Computed values

We ran r²SCAN on WMo2Ga8 in C2/m and found that its average Bader volume of W is 17.9 Å3, its average Bader volume of Mo is 16.9 Å3 and its average Bader volume of Ga is 14.2 Å3. When Rb₂HgI₂Cl₂ in P2₁/m is calculated with r2SCAN+rVV10, the average Bader volume of Rb is 28.4 Å3, the average Bader volume of Hg is 25.3 Å3, the average Bader volume of I is 52.3 Å3 and the average Bader volume of Cl is 33.3 Å3. When NiSiAsO in P4/nmm is calculated with r²SCAN, the average Bader volume of Ni is 11.4 Å3, the average Bader volume of Si is 11.5 Å3, the average Bader volume of As is 20.1 Å3 and the average Bader volume of O is 11.8 Å3. We ran r2SCAN+rVV10 on C₅H₁₄AsF₃O₂P₂ in P-1 and found that its average Bader volume of C is 12.7 Å3, its average Bader volume of H is 6.0 Å3, its average Bader volume of As is 13.6 Å3, its average Bader volume of P is 4.9 Å3, its average Bader volume of O is 17.1 Å3 and its average Bader volume of F is 16.2 Å3. We ran r²SCAN on Nb₃Pt₄Al₂ in C2/m and found that its average Bader volume of Nb is 13.6 Å3, its average Bader volume of Pt is 22.1 Å3 and its average Bader volume of Al is 6.0 Å3. We ran r²SCAN on Ti₂Ir₃In in P4/mmm and found that its average Bader volume of Ti is 8.7 Å3, its average Bader volume of Ir is 20.4 Å3 and its average Bader volume of In is 14.9 Å3. When Rb₂RuO₂F₄ in C2/m is calculated with r²SCAN, the average Bader volume of Rb is 24.0 Å3, the average Bader volume of Ru is 9.4 Å3, the average Bader volume of O is 15.3 Å3 and the average Bader volume of F is 14.5 Å3. When Tl₂ScNb₆Cl₁₈ in R-3 is calculated with r²SCAN, the average Bader volume of Tl is 31.4 Å3, the average Bader volume of Sc is 10.0 Å3, the average Bader volume of Nb is 14.0 Å3 and the average Bader volume of Cl is 26.3 Å3. When Ti₂Pd₄Au₃ in C2/m is calculated with r²SCAN, the average Bader volume of Ti is 9.7 Å3, the average Bader volume of Pd is 16.4 Å3 and the average Bader volume of Au is 18.6 Å3.